| Compound | Space group | Functional | Enthalpy of formation [eV/atom] |
|---|---|---|---|
| Ca1 Dy3 Mn4 Si4 | P4mm | r²SCAN | -0.61 |